crystal & symmetry & method & theoretical band-gap energy [eV] \\
\hline
MgSn4Te5 & C2/m, monoclinic & DFT-HSE06 & 0.32 \\